With vdW-DF2, we obtain for PCl3/NiAl(110), clean surface (molecular adsorbate, areal density 1.08 nm⁻²) (remark: at best metastable, as a reacted form is lower in r2SCAN+rVV10) a shortest P(adsorbate)-Ni(surface) bond length of 2.23 angstrom.